{"formula": "HZO", "sg": "Pc", "case": "Ti_i migration, an ordered alloy, path: the lowest for long-range travel along one line, charge +2", "xc": "HSE", "remark": "depends on the cell's size; a change of spin could lower the barrier; a rival form or path lies close; not checked against measurements", "migration volume (positive if pressure raises the barrier) [Å³]": 3.6}
{"formula": "cubic boron arsenide", "sg": "F-43m", "case": "F_i migration, path: the lowest for long-range travel, charge -1", "xc": "r²SCAN", "remark": "a rival form or path lies close; not checked against measurements", "migration volume (positive if pressure raises the barrier) [Å³]": 3.5, "slope of the migration barrier with tensile biaxial strain in the (001) plane (minimum over orientations) [meV/%]": -84, "slope of the migration barrier with tensile biaxial strain in the (001) plane (maximum over orientations) [meV/%]": 25, "slope of the migration barrier with tensile strain under uniaxial stress along [110] (minimum over orientations) [meV/%]": -151, "slope of the migration barrier with tensile strain under uniaxial stress along [110] (maximum over orientations) [meV/%]": 69}
{"formula": "platinum", "case": "V_Pt migration, path: a nearest-neighbour hop", "xc": "GGA-PBEsol", "remark": "this method missed its lab check", "migration volume (positive if pressure raises the barrier) [Å³]": 2.5, "slope of the migration barrier with tensile biaxial strain in the (111) plane (minimum over orientations) [meV/%]": -53, "slope of the migration barrier with tensile biaxial strain in the (111) plane (maximum over orientations) [meV/%]": -19, "slope of the migration barrier with tensile strain under uniaxial stress along [100] (minimum over orientations) [meV/%]": -104, "slope of the migration barrier with tensile strain under uniaxial stress along [100] (maximum over orientations) [meV/%]": 40}
{"formula": "α-alumina", "sg": "R-3c", "case": "diffusion of the F_O-V_O complex, path: the lowest for long-range travel, charge +1", "xc": "DD-r2SCAN", "remark": "a rival form or path lies close; not checked against measurements", "migration volume (positive if pressure raises the barrier) [Å³]": 2.6, "slope of the migration barrier with tensile biaxial strain in the (001) plane [meV/%]": -179, "slope of the migration barrier with tensile strain under uniaxial stress along [100] (minimum over orientations) [meV/%]": -81, "slope of the migration barrier with tensile strain under uniaxial stress along [100] (maximum over orientations) [meV/%]": -31}
{"formula": "4H-silicon carbide", "sg": "P6_3mc", "case": "diffusion of the Sn_Si-V_Si complex, path: the lowest for long-range travel within one plane, charge 0", "xc": "HSE", "remark": "a rival form or path lies close; not checked against measurements", "migration volume (positive if pressure raises the barrier) [Å³]": 12.0}
{"formula": "rock-salt TaC", "sg": "Fm-3m", "case": "B migration by the interstitial mechanism, path: the lowest for long-range travel", "xc": "GGA-PBEsol", "remark": "a rival form or path lies close; not checked against measurements", "migration volume (positive if pressure raises the barrier) [Å³]": 2.7, "slope of the migration barrier with tensile biaxial strain in the (001) plane (minimum over orientations) [meV/%]": -241, "slope of the migration barrier with tensile biaxial strain in the (001) plane (maximum over orientations) [meV/%]": -23, "slope of the migration barrier with tensile strain under uniaxial stress along [100] (minimum over orientations) [meV/%]": -104, "slope of the migration barrier with tensile strain under uniaxial stress along [100] (maximum over orientations) [meV/%]": 84}
{"formula": "Mo", "sg": "Im-3m", "case": "Ti migration by the vacancy mechanism, path: the lowest for long-range travel, on Mo's site, paired with a vacancy of Mo", "xc": "GGA-PBEsol", "remark": "a rival form or path lies close; this method missed its lab check", "migration volume (positive if pressure raises the barrier) [Å³]": 0.3, "slope of the migration barrier with tensile biaxial strain in the (110) plane (minimum over orientations) [meV/%]": -55, "slope of the migration barrier with tensile biaxial strain in the (110) plane (maximum over orientations) [meV/%]": 40, "slope of the migration barrier with tensile strain under uniaxial stress along [100] (minimum over orientations) [meV/%]": -5, "slope of the migration barrier with tensile strain under uniaxial stress along [100] (maximum over orientations) [meV/%]": 1}
{"formula": "niobium", "case": "diffusion of the Cu_Nb-V_Nb complex, path: the lowest for long-range travel", "xc": "r²SCAN", "remark": "an unconfirmed saddle; the same calculation in PBEsol missed its lab check", "migration volume (positive if pressure raises the barrier) [Å³]": 2.1, "slope of the migration barrier with tensile biaxial strain in the (110) plane (minimum over orientations) [meV/%]": -75, "slope of the migration barrier with tensile biaxial strain in the (110) plane (maximum over orientations) [meV/%]": 54, "slope of the migration barrier with tensile strain under uniaxial stress along [100] [meV/%]": -7}
{"formula": "monoclinic hafnium oxide", "sg": "P2_1/c", "case": "Mg_i migration, path: the lowest for long-range travel within one plane, charge +2", "xc": "HSE", "remark": "a rival form or path lies close; not checked against measurements", "migration volume (positive if pressure raises the barrier) [Å³]": 11.7, "slope of the migration barrier with tensile biaxial strain in the (001) plane [meV/%]": -119, "slope of the migration barrier with tensile strain under uniaxial stress along [100] [meV/%]": -62}
{"formula": "diamond (carbon)", "case": "Al_i migration, path: the lowest for long-range travel, charge +1", "xc": "HSE", "remark": "the same calculation in r2SCAN missed its lab check", "migration volume (positive if pressure raises the barrier) [Å³]": 1.2, "slope of the migration barrier with tensile biaxial strain in the (001) plane (minimum over orientations) [meV/%]": -99, "slope of the migration barrier with tensile biaxial strain in the (001) plane (maximum over orientations) [meV/%]": -45, "slope of the migration barrier with tensile strain under uniaxial stress along [110] (minimum over orientations) [meV/%]": -370, "slope of the migration barrier with tensile strain under uniaxial stress along [110] (maximum over orientations) [meV/%]": 272}
{"formula": "gold", "case": "diffusion of the Ag_Au-V_Au complex, path: the lowest for long-range travel", "xc": "GGA-PBEsol", "remark": "a rival form or path lies close; this method missed its lab check", "migration volume (positive if pressure raises the barrier) [Å³]": 2.9, "slope of the migration barrier with tensile biaxial strain in the (111) plane (minimum over orientations) [meV/%]": -31, "slope of the migration barrier with tensile biaxial strain in the (111) plane (maximum over orientations) [meV/%]": -8, "slope of the migration barrier with tensile strain under uniaxial stress along [100] (minimum over orientations) [meV/%]": -54, "slope of the migration barrier with tensile strain under uniaxial stress along [100] (maximum over orientations) [meV/%]": 23}
{"formula": "α-cobalt", "case": "He_i migration, path: the lowest for long-range travel", "xc": "RPBE", "remark": "a rival form or path lies close; this method missed its lab check", "migration volume (positive if pressure raises the barrier) [Å³]": 0.6, "slope of the migration barrier with tensile biaxial strain in the (001) plane [meV/%]": 37, "slope of the migration barrier with tensile strain under uniaxial stress along [100] (minimum over orientations) [meV/%]": -3, "slope of the migration barrier with tensile strain under uniaxial stress along [100] (maximum over orientations) [meV/%]": 17}